DFT results

MgCrAs2O7 in P21/c by hybrid DFT (HSE06) → sizes of the largest moments within atomic spheres (Cr) 3.10 μB
GaZn2Sc2 in No. 127 by DFT (r2SCAN) → quadrupole coupling size (Zn) 15.3 MHz, highest NQR line (Zn) 4.45 MHz, field gradient Vzz (Ga) 0.68 ×10²¹ V/m², field gradient's asymmetry (Ga) 0.00, quadrupole coupling size (Ga) 2.80 MHz, highest NQR line (Ga) 1.40 MHz
Ag3CaSr in No. 63 by DFT (r2SCAN) → nearest neighbours (Ag–Ag) 2.73 Å, nearest neighbours (Ca–Ag) 3.11 Å, nearest neighbours (Sr–Ag) 3.39 Å
Zn2Hf3 in No. 123 by DFT (r2SCAN) → interband ε2 (0.5 eV) 40, interband ε2 (0.75 eV) 40, interband ε2 (1 eV) 41, interband ε2 (1.25 eV) 26, interband ε2 (1.5 eV) 23, interband ε2 (2 eV) 23
HfPt6Al in P4/mmm by DFT (r2SCAN) → reflectance (450 nm) 59 %, reflectance (550 nm) 55 %, reflectance (633 nm) 61 %, reflectance (650 nm) 62 %
Tc2YBa3O9 in No. 194 by DFT (r2SCAN) → electrons per atom (filled shells, Ba 5p) 5.9, band centre from the Fermi level (filled shells, Ba 5p) -12.22 eV, electrons per atom (filled shells, Y 4d) 1.3, band centre from the Fermi level (filled shells, Y 4d) -3.90 eV, electrons per atom (filled shells, Tc 4d) 4.7, band centre from the Fermi level (filled shells, Tc 4d) -4.17 eV
InLuO3 in No. 185 by DFT (r2SCAN) → electron mass (in the ab plane) 0.36 m_e, electron mass (along c) 0.37 m_e
CoCl2·4H2O in No. 14 by r2SCAN+U+rVV10 → volume 10 Å³/atom
C4H6N2O in No. 43 by r2SCAN+rVV10 → electron mass (along c) 3.6 m_e, electron mass (along b) 7.4 m_e, electron mass (along a) 17 m_e
SnGaPd4Mn2 in No. 166 by DFT (r2SCAN) → electrons per atom (filled shells, Mn 3d) 5.4, band centre from the Fermi level (filled shells, Mn 3d) -3.38 eV, electrons per atom (filled shells, Pd 4d) 9.4, band centre from the Fermi level (filled shells, Pd 4d) -3.53 eV, electrons per atom (filled shells, Ga 4s) 1.2, band centre from the Fermi level (filled shells, Ga 4s) -7.26 eV
Fr2SiSb2 in No. 72 by r2SCAN+rVV10 → quadrupole coupling size (Sb) 413 MHz, highest NQR line (Sb) 112 MHz
Os2Y2Ge2B in No. 12 by DFT (r2SCAN) → field gradient Vzz (B) -2.30 ×10²¹ V/m², field gradient's asymmetry (B) 0.35, quadrupole coupling size (B) 2.26 MHz, highest NQR line (B) 1.15 MHz
AlNi4Sc2Si3 in No. 115 by DFT (r2SCAN) → electrons per atom (filled shells, Sc 3d) 1.9, band centre from the Fermi level (filled shells, Sc 3d) -2.20 eV, electrons per atom (filled shells, Ni 3d) 8.9, band centre from the Fermi level (filled shells, Ni 3d) -2.47 eV, electrons per atom (filled shells, Al 3p) 2.4, band centre from the Fermi level (filled shells, Al 3p) -4.06 eV
TaSr3P3O in No. 62 by r2SCAN+rVV10 shifted to the HSE06 gap → refractive index at 589 nm (along a) 2.67, refractive index at 589 nm (along b) 3.31, refractive index at 589 nm (along c) 3.34
BaLaMg2Sn2 in P-3m1 by DFT (r2SCAN) → reflectance (450 nm) 49 %, reflectance (550 nm) 45 %, reflectance (633 nm) 44 %, reflectance (650 nm) 44 %
IrRh2Te6 in No. 12 by DFT (r2SCAN) → unscreened plasma energy of free electrons 2.05 eV, least unscreened plasma energy over polarisations 1.08 eV, lowest plasmon 18.93 eV, sunlight absorbed by an opaque piece 49 %, daylight through a 10 nm film 18 %, width of hyperbolic range 0.05 eV
GaSc6S5 in No. 12 by DFT (r2SCAN) → elastic constant (C11) 176 GPa, elastic constant (C12) 48.7 GPa, elastic constant (C13) 63.3 GPa, elastic constant (C22) 176 GPa, elastic constant (C23) 63.8 GPa, elastic constant (C33) 160 GPa
Ga4La3Si6 in No. 164 by DFT (r2SCAN) → nearest neighbours (Si–Si) 2.45 Å, nearest neighbours (Ga–Si) 2.49 Å, nearest neighbours (La–Si) 3.12 Å
Na4Np3ZrS8 in R-3m by DFT (r2SCAN) → field gradient Vzz (Zr) -1.23 ×10²¹ V/m², field gradient's asymmetry (Zr) 0.00, quadrupole coupling size (Zr) 5.23 MHz, highest NQR line (Zr) 1.57 MHz
CrVGe in No. 62 by DFT (r2SCAN) → volume 14 Å³/atom
LiIn2PaS6 in R3 by r2SCAN shifted to the HSE06 gap → refractive index at long wavelengths 2.66, electronic permittivity 7.09, refractive index at 589 nm 2.95, birefringence at long wavelengths 0.034, birefringence at 589 nm 0.058, onset of direct absorption at 1 per μm 2.68 eV
Cu2Ag4F9 in No. 15 by r2SCAN+U → field gradient Vzz (Cu) -21.5 ×10²¹ V/m², field gradient's asymmetry (Cu) 0.72, quadrupole coupling size (Cu) 115 MHz, highest NQR line (Cu) 62.0 MHz
(H3O)C2O2Cl2F·5H2O in No. 2 by r2SCAN+rVV10 → energy above hull 96 meV/atom, cohesive energy 3.80 eV/atom, density 1.65 g/cm³
CsPb(BF4)Br2 in P-4m2 by r2SCAN + SOC → r2SCAN gap with the coupling 2.35 eV
Al3PtLa3Ge2 in No. 189 by DFT (r2SCAN) → interband ε2 (0.5 eV) 18, interband ε2 (0.75 eV) 8.1, interband ε2 (1 eV) 18, interband ε2 (1.25 eV) 30, interband ε2 (1.5 eV) 22, interband ε2 (2 eV) 24
IrRh2Zr3 in No. 65 by DFT (r2SCAN) → width of hyperbolic range 0.00 eV, mean interband ε2 from 800 to 2500 nm 27
AlZnAg5 in No. 63 by DFT (r2SCAN) → states at the Fermi level per eV per atom of its element (Ag 4d) 0.044, states at the Fermi level per eV per atom of its element (Zn 3d) 0.004, states at the Fermi level per eV per atom of its element (Al 3p) 0.59
C5H6N6S4 in No. 2 by r2SCAN+rVV10 → elastic constant (C45) -2.2 GPa, elastic constant (C46) 0.5 GPa, elastic constant (C56) 1.4 GPa
BiNb6Ta in No. 200 by DFT (r2SCAN) → electrons per atom (filled shells, Bi 6p) 3.3, band centre from the Fermi level (filled shells, Bi 6p) -4.26 eV
SnK4S4 in No. 137 by r2SCAN+rVV10 → electrons per atom (filled shells, K 3p) 6.0, band centre from the valence band top (filled shells, K 3p) -12.76 eV, electrons per atom (filled shells, Sn 5s) 1.1, band centre from the valence band top (filled shells, Sn 5s) -7.60 eV, electrons per atom (filled shells, Sn 5p) 2.1, electrons per atom (filled shells, S 3p) 5.1
ScRuIr2B in P4/mmm by DFT (r2SCAN) → permittivity at 633 nm (ε1) 17, permittivity at 633 nm (ε2) 14
Ti6Ba2O11N2 in No. 8 by DFT (r2SCAN) → mean Bader charge (Ba) 1.64 e, mean Bader charge (Ti) 2.25 e, mean Bader charge (O) -1.25 e, mean Bader charge (N) -1.50 e